At the r2SCAN+rVV10 level, a surface Rh atom (bonded to 9 Rh, and to Cl and Al of the adsorbate; 0.1 Å above the adsorbate-free surface's top heavy atom) beside the adsorbed product of the step AlCl3 → AlCl2* + Cl* on clean Rh(111) (adsorbed at an areal density of 1.01/nm²) (remark: the product may have lower forms) shows a shortest Rh–Rh bond length of 2.65 Å, a longest Rh–Rh bond length of 2.73 Å, a Rh–Cl bond length to the adsorbate of 2.46 Å and a Rh–Al bond length to the adsorbate of 2.86 Å.